Calculated properties

Q: What does PBEsol+D3 give for Al2PSb in #156 (at 4 GPa)?
A: The volume per atom is 22.9 Å^3/atom.

Q: What does BEEF-vdW give for AuSr2O2Br in #166?
A: The effective mass of electrons is 0.73 m0.